Calculated properties

When a neutral missing Au atom in CaAuBi (#36) (24 atoms per supercell) is calculated with SG4 (remark: doubtful: the average over energy may be far from the value at the Fermi level itself, and can even change the other way), the density of states within about 0.4 eV of the Fermi energy is 0.173 states/eV per atom.

We ran GGA-PBEsol on Sc3UCu8Si8 (I4mm) and found that its density of states within about 0.4 eV of the Fermi energy is 0.607 states/eV per atom, its spin polarization near the Fermi level is 43.04 %, its largest single-site spin moment (m_max) is 1.648 μB and its mixing enthalpy with respect to P4/nmm UCu2Si2 and P4/nmm ScCu2Si2 is 8.470 meV atom⁻¹.

When a neutral Ag-on-Pd antisite in L11 PdAg (R-3m) (32-atom cell) is calculated with HSE, the density of states within about 0.4 eV of the Fermi energy is 0.298 states/eV per atom.

We ran LDA+SOC on D022 VPd3 (#139) and found that its density of states within about 0.4 eV of the Fermi energy is 0.989 states/eV per atom and its largest single-site spin moment (m_max) is 0.035 μB.

When a neutral missing Fe atom in Fe4Pt5Ni4 (#2) (26 atoms per supercell) is calculated with r²SCAN, the density of states within about 0.4 eV of the Fermi energy is 0.690 states/eV per atom, the spin polarization near the Fermi level is -56.75 %, the total spin magnetic moment of the cell is 32.86 μB and the largest single-site spin moment (m_max) is 3.403 μB.

When a neutral W-on-Ta antisite (14-fold site) in Ta2NbW4 (Cm) (28-atom cell) is calculated with r2SCAN+D3(BJ), the density of states within about 0.4 eV of the Fermi energy is 0.581 states/eV per atom.

When Fe replacing Ni in HoNi4Au (#216) (with 25% iron) is calculated with HISS, the density of states within about 0.4 eV of the Fermi energy is 0.352 states/eV per atom, the spin polarization near the Fermi level is 3.12 %, the total spin magnetic moment of the cell is 8.601 μB and the largest single-site spin moment (m_max) is 3.888 μB.

When Cd replacing Cu in MgHfNiCu (#216) (substituted fraction x = 1/8) is calculated with mBEEF, the density of states within about 0.4 eV of the Fermi energy is 0.631 states/eV per atom.

When Ta replacing Nb (next to 4 Ge, 4 Nb, 4 Ni and 1 Si) in Nb2Ni2GeSi (#99) (substituted fraction x = 1/8) is calculated with HSE, the density of states within about 0.4 eV of the Fermi energy is 0.546 states/eV per atom.

We ran r2SCAN+SOC on Se replacing N in Hf3AlN (#63) (substituted fraction x = 1/6) and found that its density of states within about 0.4 eV of the Fermi energy is 0.445 states/eV per atom.

We ran BEEF-vdW on V4N3 (I4/mmm) and found that its density of states within about 0.4 eV of the Fermi energy is 0.664 states/eV per atom.

When In replacing Cu (12-fold site) in η-carbide-type Ti3Cu3O (substituted fraction x = 1/12) is calculated with MS-B86bl (remark: doubtful: the average over energy may be far from the value at the Fermi level itself, and can even change the other way), the density of states within about 0.4 eV of the Fermi energy is 0.846 states/eV per atom.

We ran r2SCAN+SOC on a neutral missing Mg atom (next to 4 In and 4 Mg) in Ca3Mg3In8 (#12) (28 atoms per supercell) and found that its density of states within about 0.4 eV of the Fermi energy is 0.337 states/eV per atom.

When Hg replacing Al (next to 6 Al, 1 Co, 1 Cu and 3 Rh) in RhCoCu2Al6 (#156) (substituted fraction x = 1/18) is calculated with WC, the density of states within about 0.4 eV of the Fermi energy is 0.384 states/eV per atom.

When a neutral Ga-on-Ag antisite in Sc2AgGa (#225) (32 atoms per supercell) is calculated with r²SCAN, the density of states within about 0.4 eV of the Fermi energy is 0.694 states/eV per atom.

When Ni replacing Ru (site 4 of 4) in Ru2Co3 (#156) (with 25% nickel) is calculated with r²SCAN, the density of states within about 0.4 eV of the Fermi energy is 1.007 states/eV per atom, the spin polarization near the Fermi level is -19.81 %, the total spin magnetic moment of the cell is 9.761 μB and the largest single-site spin moment (m_max) is 1.917 μB.

We ran GGA-PBEsol on N replacing O in Sc9In3O2 (#164) (substituted fraction x = 1/4) and found that its density of states within about 0.4 eV of the Fermi energy is 0.858 states/eV per atom.

We ran LDA on a neutral In-on-Te antisite (next to 1 Ga and 5 In) in In5Ga3Te8 (I4/mmm) (32-atom cell) and found that its density of states within about 0.4 eV of the Fermi energy is 0.414 states/eV per atom.

We ran r²SCAN on Sb replacing Al (site 3 of 3) in RuAl6 (#63) (substituted fraction x = 1/24) and found that its density of states within about 0.4 eV of the Fermi energy is 0.286 states/eV per atom.

When Ti4ZnN3 (#194) is calculated with HISS+SOC, the density of states within about 0.4 eV of the Fermi energy is 0.330 states/eV per atom.

We ran HSE on SrNi12B6 (#166) and found that its density of states within about 0.4 eV of the Fermi energy is 0.324 states/eV per atom.

When AlB3PAs3 (#6) is calculated with LDA, the density of states within about 0.4 eV of the Fermi energy is 0.040 states/eV per atom.

We ran PBEsol+D3(BJ) on D03 Cu3Al and found that its density of states within about 0.4 eV of the Fermi energy is 0.260 states/eV per atom.

When a neutral missing W atom (next to 3 C and 3 N) in TiWCN (#143) (36 atoms per supercell) is calculated with GGA-PBEsol, the density of states within about 0.4 eV of the Fermi energy is 0.394 states/eV per atom.

When a neutral missing Bi atom (next to 8 Bi, 2 Ca and 2 La) in CaLaBi6 (#123) (32 atoms per supercell) is calculated with r²SCAN (remark: doubtful), the density of states within about 0.4 eV of the Fermi energy is 0.560 states/eV per atom.

When P replacing Si in GeSiC (#119) (substituted fraction x = 1/10) is calculated with LDA, the density of states within about 0.4 eV of the Fermi energy is 0.130 states/eV per atom.

We ran HISS on Mo4Fe3 (#65) and found that its density of states within about 0.4 eV of the Fermi energy is 0.534 states/eV per atom, its spin polarization near the Fermi level is -2.03 % and its largest single-site spin moment (m_max) is 3.099 μB.

We ran WC on Ag5Al4 (#139) and found that its density of states within about 0.4 eV of the Fermi energy is 0.268 states/eV per atom.

When Cr replacing Mo (site 4 of 5) in W3Mo5 (#25) (with 5% chromium) is calculated with r²SCAN, the density of states within about 0.4 eV of the Fermi energy is 0.533 states/eV per atom.

We ran r2SCAN+rVV10 on Zr replacing Nb (next to 12 Co and 4 Nb) in TiNb3Co8 (#156) (substituted fraction x = 1/9) (remark: doubtful) and found that its density of states within about 0.4 eV of the Fermi energy is 1.228 states/eV per atom, its spin polarization near the Fermi level is -19.78 %, its total spin magnetic moment of the cell is 34.56 μB and its largest single-site spin moment (m_max) is 1.742 μB.

When Mo replacing Al in D0c Pt3Al (substituted fraction x = 1/8) is calculated with r²SCAN, the density of states within about 0.4 eV of the Fermi energy is 0.497 states/eV per atom.

We ran HSE12 on a neutral missing Au atom in PtPdAuBi (#216) (32 atoms per supercell) and found that its density of states within about 0.4 eV of the Fermi energy is 0.252 states/eV per atom.